DFT results

Compound; Space group; System; Theory; Share of the lattice thermal conductivity that is tunnelling between modes at 300 K by the Boltzmann equation in a learned potential [%]; Share of the heat-carrying phonons' scattering that is by four-phonon collisions at 300 K by the Boltzmann equation in a learned potential [%]; Free path beyond which half of the heat is carried at 300 K by the Boltzmann equation in a learned potential [nm]; Lattice thermal conductivity along a at 300 K by the Boltzmann equation in a learned potential [W/(m K)]; Lattice thermal conductivity along b at 300 K by the Boltzmann equation in a learned potential [W/(m K)]; Lattice thermal conductivity along c at 300 K by the Boltzmann equation in a learned potential [W/(m K)]
rhombohedral CaMgS2; R-3m, no. 166; temperature: 300; Boltzmann equation in PET-MAD, on a structure that the potential relaxed and DFT didn't; 2.42; 17.7; 14.7; 9.21; 9.21; 11.15